rev-vdW-DF2//r²SCAN+rVV10 run on Si(111) with a full OH monolayer on the surface Si atoms, after 2.6 nm⁻² of the OH have been replaced by F, reaction OH(surface) + 1/2 F2(g) → F(surface) + 1/2 O2(g) + 1/2 H2(g), 1.15 nm² cell (remark: r2SCAN+rVV10 missed its lab check on metals) finished: mean reaction energy between zero coverage and this coverage = -0.59 eV
PBEsol on rescaled r²SCAN geometries run on an extra H atom in amorphous Ti47N33O20, mean over cells, most stable site half filled in equilibrium with ideal H2 gas (remark: not checked against measurements; a learned potential made the glass) finished: gas pressure at 25 °C as log₁₀(p/bar) = -13.1, gas pressure at 100 °C as log₁₀(p/bar) = -9.1, gas pressure at 400 °C as log₁₀(p/bar) = -1.9
RPBE on rescaled r²SCAN geometries run on cubic RuAl (ruthenium aluminide) in Pm-3m, iodine interstitial, I takes a site of Al and pushes that atom out, under 1 bar each of HI and H2, if no compound forms (remark: not checked against measurements; the lowest interstitial has a host atom off its site, which may take a high barrier to reach; the small cell strains the interstitial, raising its energy) finished: base-10 logarithm of the solid solubility of iodine at 100 °C in atoms per matrix atom = -118.1, base-10 logarithm of the solid solubility of iodine at 400 °C in atoms per matrix atom = -67.6, base-10 logarithm of the solid solubility of iodine at 800 °C in atoms per matrix atom = -44.1
r²SCAN+rVV10//rev-vdW-DF2 run on H2* → 2 H* on Cl-precovered Mo(321) (7.2 Cl/nm²), 1.11 nm² cell (remark: not checked against measurements) finished: energy of reaction with all species adsorbed separately = -1.11 eV
DFT (LDA) run on Al0.75Sc0.25N:Hf with compensating cation vacancies, layered hexagonal with the layers fixed flat, cation-site fractions 6.25% Hf and 2.08% vacant, clamped to the wurtzite phase's (0001) plane at +2% biaxial strain, one quasi-random Al32Sc12Hf3N48 cell (remark: the same calculation in HSE06 missed its lab check) finished: computed band gap (counting any defect levels) = 1.5 eV
ωB97M-V/C-PCM//B3LYP-D4 run on Ge-Si bond oxidation in SiGe (modeled as a Ge(OH)3-SiH3 cluster) by peracetic acid (PAA) in aqueous solution, 3 further explicit waters, etchant at 1 mol/L, multistep oxidation (remark: this method missed its lab check) finished: Gibbs energy of the first transition state relative to the separated reactants (Si-O forms, Ge-Si breaks and 3 H transfers, 25 °C) = 73.3 kJ/mol, ΔG(separated reactants → intermediate) for bond cleavage without replacement at 25 °C = 4.1 kJ mol⁻¹, Gibbs energy of the second transition state relative to the separated reactants (Ge-O forms, O-O breaks and H transfer, 25 °C) = 29.8 kJ/mol
r²SCAN+rVV10 run on CdI2-type hafnium disulfide, palladium interstitial finished: palladium Bader net charge at a total defect charge of +1 = 0.40 e, palladium Bader net charge at a total defect charge of 0 = 0.07 e
RPBE on r²SCAN geometries run on V2AlC in P63/mmc, Mn on Al's site (remark: not checked against measurements) finished: defect formation energy of dissolved Mn, chemical potentials fixed by bulk Mn and bulk Al = 0.92 eV
DFT-r2SCAN run on a-InGaZnO (In:Ga:Zn = 2:3:1), Zn atom (bonded to 4 O; 3.96 Å from the defect) at an O vacancy (charge 0; the missing O was bonded to 3 In and 1 Ga; nearest metals In at 1.7 Å, In at 2.3 Å, Ga at 2.5 Å, Ga at 2.8 Å and In at 2.8 Å) (remark: such values missed their lab check; a learned potential made the glass) finished: ⁶⁷Zn quadrupolar coupling constant C_Q = 22.1 MHz, EFG asymmetry parameter η = 0.38
CCSD(T)//ωB97X-D3(BJ) run on the gas-phase dissociation GaF3(SMe2) → GaF2(SMe2) + F (remark: not checked against measurements) finished: bond dissociation energy at 0 K = 5.65 eV
harmonic transition-state theory on rev-vdW-DF2 run on CCO* → C2* + O* step on a η2-CuAl(001) slab with Al/Cu termination, Miller indices referred to axes b < c < a (remark: this method missed its lab check on barriers; the surface itself rearranges) finished: log10 of the rate constant of the forward reaction in s⁻¹ at 200 °C = 4.6, log10 of the rate constant of the forward reaction in s⁻¹ at 300 °C = 6.0, log10 of the rate constant of the forward reaction in s⁻¹ at 400 °C = 7.0, log10 of the backward rate constant in site⁻¹ s⁻¹ at 300 °C and unit coverages = 2.4
PBEsol ΔSCF on r²SCAN+rVV10 geometries run on α-cristobalite SiO2(101) surface with 2.4 OSi(CH3)3 and 2.4 OH groups per nm², N atom (in a molecule with no bond to the surface; bonded to 2 H and C; accepting an H bond from O) of intact adsorbed BuNH2, coverage 0.61 per nm² (remark: its lab check passed, but had no case like this; one of several forms of this termination) finished: EB(N 1s) (adsorbate-free surface E_vac = 0, calibrated to one experimental line) = 404.12 eV
ωB97X-D3(BJ) run on gaseous Cu(acac)(C2Me2)⁺, doublet, cation of: (acetylacetonato)(2-butyne)copper finished: Hirshfeld charge on Cu = 0.69 e, Hirshfeld fragment charge q(acac) = -0.01 e, Hirshfeld charge on the 2-butyne ligand = 0.33 e, Hirshfeld atomic spin population of copper = 0.60, Hirshfeld spin population on the acetylacetonato ligand = 0.35, Hirshfeld spin population on the 2-butyne ligand = 0.04
r²SCAN+rVV10 run on adsorbed Si2H6 on hydroxylated bixbyite-type In2O3(111), 3.4 bridging OH/nm², coverage 0.56 per nm², intact (remark: at best metastable, as a reacted form is lower in r2SCAN+rVV10; a bond of the surface opens) finished: shortest Si(adsorbate)-O(surface) bond length = 1.84 Å, largest Δr(Si–Si) upon adsorption = 0.098 Å, largest change in Si–H bond distance upon adsorption = 0.051 Å
ωB97M-V//r²SCAN+rVV10 run on bare InAs(110) surface, reaction NH3(g) → NH2* + H* (dissociative adsorption; NH2 goes to the In atom and H to the As atom) at two bonded surface atoms (bare In and bare As), 1.57 nm² cell (remark: not checked against measurements) finished: precursor-state adsorption energy before reaction (negative = bound) = -1.15 eV, energy of reaction, from isolated reactants to product = 0.49 eV
DFT-HSE06 run on YAG (YAG), boron on the aluminum site, on the 24d site with 4 O neighbours at a mean 1.77 Å finished: lattice relaxation energy for electron capture by the +1 charge state = 1.66 eV, mean phonon energy ħω for electron capture at q = +1 = 61 meV, lower-bound Huang-Rhys factor for capture of an electron by the defect with charge +1 = 27.4, classical electron capture barrier for charge state +1 = 1.88 eV